{"formula": "IrAlCu₂", "sg": "#99", "xc": "PET-OMat-S (machine-learned potential)", "bulk modulus B_0 [GPa]": 171}